AlCl3 adsorbed on GaN(0001) with 3/4 ML Cl (three Cl per four top Ga atoms), not dissociated, surface concentration 0.95E14 cm-2; r2SCAN+rVV10 (remark: the slab has an unscreened polarization field); shortest bond from adsorbate Al to surface Cl 2.54 Å; largest change in Al-Cl bond length on adsorption 0.028 Å